vdW-DF2 run on TMA/Mo(110) (clean surface), molecularly adsorbed at 0.89 per nm² (remark: at best metastable, as a reacted form is lower in r2SCAN+rVV10) finished: d_min(Al_ads-Mo_surf) = 2.82 Å